First-principles data

Calculations on cyclo[CH2CH2CH2CH2CH2CH2]* → cyclo[CH2CH2CH2CH2CH2CH]* + H* on the Si-terminated (110) surface of Mo5Si3 with harmonic transition-state theory on rev-vdW-DF2 (remark: this method missed its lab check on barriers; no saddle was found on the path) yield a log₁₀ of the forward rate constant k_f (s⁻¹) at 200 °C of 2.6, a log₁₀ of the forward rate constant k_f (s⁻¹) at 300 °C of 4.3, a log₁₀ of the forward rate constant k_f (s⁻¹) at 400 °C of 5.5, a common logarithm of the rate constant of the back reaction in s⁻¹ per site, at 300 °C and unit coverages of 3.1 and a log10 γ at 300 °C, γ = reaction probability per gas-surface collision of -6.9.
Calculations on breakdown of COH already adsorbed on ruthenium (0001) into OH* and adsorbed C with harmonic transition-state theory on RPBE//rev-vdW-DF2 yield a log₁₀ of the forward rate constant k_f (s⁻¹) at 200 °C of -0.5, a log₁₀ of the forward rate constant k_f (s⁻¹) at 300 °C of 1.7, a log₁₀ of the forward rate constant k_f (s⁻¹) at 400 °C of 3.3 and a common logarithm of the rate constant of the back reaction in s⁻¹ per site, at 300 °C and unit coverages of 2.1.
Calculations on CH3CCHC(ads) → CH2CCHC(ads) + H(ads) on Al-terminated θ-phase CuAl2(001) with harmonic transition-state theory on r2SCAN+rVV10//rev-vdW-DF2 (remark: the same calculation in rev-vdW-DF2 missed its lab check on barriers; the surface itself rearranges) yield a log₁₀ of the forward rate constant k_f (s⁻¹) at 200 °C of 2.3, a log₁₀ of the forward rate constant k_f (s⁻¹) at 300 °C of 4.0, a log₁₀ of the forward rate constant k_f (s⁻¹) at 400 °C of 5.3 and a common logarithm of the rate constant of the back reaction in s⁻¹ per site, at 300 °C and unit coverages of 7.6.
With harmonic transition-state theory on RPBE//rev-vdW-DF2, we obtain for the reaction SiHN(C(CH3)(NCH3))(CH3)* → SiN(C(CH3)(NCH3))(CH3)* + H* on Ru/Si-terminated CsCl-type RuSi(110) a log₁₀ of the forward rate constant k_f (s⁻¹) at 200 °C of -9.2, a log₁₀ of the forward rate constant k_f (s⁻¹) at 300 °C of -5.6, a log₁₀ of the forward rate constant k_f (s⁻¹) at 400 °C of -3.0 and a common logarithm of the rate constant of the back reaction in s⁻¹ per site, at 300 °C and unit coverages of -3.1.
Calculations on the surface reaction Ta(CH3C(CH2)CH3)Cl4(ads) → TaCl4(ads) + CH3C(CH2)CH3(ads) on Al-terminated Al3Ta(110) with harmonic transition-state theory on RPBE//rev-vdW-DF2 yield a log₁₀ of the forward rate constant k_f (s⁻¹) at 200 °C of 7.1, a log₁₀ of the forward rate constant k_f (s⁻¹) at 300 °C of 8.0 and a log₁₀ of the forward rate constant k_f (s⁻¹) at 400 °C of 8.7.
Calculations on the reaction HCl* + O* → OH* + Cl* on Si-terminated hexagonal MoSi2(10-11) with harmonic transition-state theory on rev-vdW-DF2 (remark: this method missed its lab check on barriers) yield a log10(k_f/s⁻¹) at 200 °C, per site at unit coverages of 8.7, a log10(k_f/s⁻¹) at 300 °C, per site at unit coverages of 9.1, a log10(k_f/s⁻¹) at 400 °C, per site at unit coverages of 9.4 and a common logarithm of the rate constant of the back reaction in s⁻¹ per site, at 300 °C and unit coverages of 1.1.
With harmonic transition-state theory on rev-vdW-DF2, we obtain for the reaction SiH3Cl* → SiH2Cl* + H* on Mo(111) (remark: this method missed its lab check on barriers; it probably has a faster way to split) a log₁₀ of the forward rate constant k_f (s⁻¹) at 200 °C of 12.9, a log₁₀ of the forward rate constant k_f (s⁻¹) at 300 °C of 12.9, a log₁₀ of the forward rate constant k_f (s⁻¹) at 400 °C of 13.0, a common logarithm of the rate constant of the back reaction in s⁻¹ per site, at 300 °C and unit coverages of -0.3 and a log10 γ at 300 °C, γ = reaction probability per gas-surface collision of 0.0.
With harmonic transition-state theory on optB88-vdW//rev-vdW-DF2, we obtain for CH3C(CH2)N(ads) → CH3C(CH)N(ads) + H(ads) on Si-terminated Mo3Si(110) (remark: the same calculation in rev-vdW-DF2 missed its lab check on barriers) a log₁₀ of the forward rate constant k_f (s⁻¹) at 200 °C of 3.7, a log₁₀ of the forward rate constant k_f (s⁻¹) at 300 °C of 5.3, a log₁₀ of the forward rate constant k_f (s⁻¹) at 400 °C of 6.5 and a common logarithm of the rate constant of the back reaction in s⁻¹ per site, at 300 °C and unit coverages of 6.2.
Calculations on the reaction C2H6* → 2 CH3* on Si-terminated ZrSi2(021) (axes c < a < b) with harmonic transition-state theory on rev-vdW-DF2 (remark: this method missed its lab check on barriers) yield a log₁₀ of the forward rate constant k_f (s⁻¹) at 200 °C of -9.4, a log₁₀ of the forward rate constant k_f (s⁻¹) at 300 °C of -5.6, a log₁₀ of the forward rate constant k_f (s⁻¹) at 400 °C of -2.9, a common logarithm of the rate constant of the back reaction in s⁻¹ per site, at 300 °C and unit coverages of -15.1 and a log10 γ at 300 °C, γ = reaction probability per gas-surface collision of -17.8.
Calculations on the reaction TiCpCl2* → TiCl2* + (Cp)* on N/Ti-terminated TiN(100) with harmonic transition-state theory on RPBE//rev-vdW-DF2 (remark: DFT didn't follow the whole path) yield a log₁₀ of the forward rate constant k_f (s⁻¹) at 200 °C of -1.0, a log₁₀ of the forward rate constant k_f (s⁻¹) at 300 °C of 1.6, a log₁₀ of the forward rate constant k_f (s⁻¹) at 400 °C of 3.4 and a common logarithm of the rate constant of the back reaction in s⁻¹ per site, at 300 °C and unit coverages of 9.8.
Calculations on the reaction AlH3Br* → AlH2Br* + H* on Al/Sc-terminated Al3Sc(111) with harmonic transition-state theory on optB88-vdW//rev-vdW-DF2 (remark: the same calculation in rev-vdW-DF2 missed its lab check on barriers; the saddle has no imaginary mode on a rigid slab; the saddle is mainly another motion than the bond's breaking) yield a log₁₀ of the forward rate constant k_f (s⁻¹) at 200 °C of 11.2, a log₁₀ of the forward rate constant k_f (s⁻¹) at 300 °C of 11.3, a log₁₀ of the forward rate constant k_f (s⁻¹) at 400 °C of 11.3 and a common logarithm of the rate constant of the back reaction in s⁻¹ per site, at 300 °C and unit coverages of 7.8.
Calculations on CH3C(C)CH3_ad → CH3C(C)CH2_ad + H_ad on Al-terminated γ-TiAl (110) with harmonic transition-state theory on r2SCAN+rVV10//rev-vdW-DF2 (remark: the same calculation in rev-vdW-DF2 missed its lab check on barriers; the slab's lower magnetic state isn't used) yield a log₁₀ of the forward rate constant k_f (s⁻¹) at 200 °C of 1.4, a log₁₀ of the forward rate constant k_f (s⁻¹) at 300 °C of 3.4, a log₁₀ of the forward rate constant k_f (s⁻¹) at 400 °C of 4.9 and a common logarithm of the rate constant of the back reaction in s⁻¹ per site, at 300 °C and unit coverages of 1.2.